Calculated properties

| formula | space group | system | functional | nearest-neighbour distance of N in the bulk, charge state 0 [Å] | Löwdin partial charge of N in the bulk for the 0 charge state [e] | local magnetic moment of N in the bulk host, charge state 0 (Hirshfeld partitioning) [μB] | defect-induced volume change upon relaxation in the bulk, charge 0 [Å3] |
|---|---|---|---|---|---|---|---|
| cubic Si | Fd-3m | N interstitial at the 90° Shockley partial dislocation, Burgers vector 1/6⟨112⟩, line along ⟨110⟩, glide plane (111), core structure: glide set, with the single-period reconstruction, one defect per 15.4 Å of line | DFT (r2SCAN) | 1.72 | -0.94 | 0.04 | 4.6 |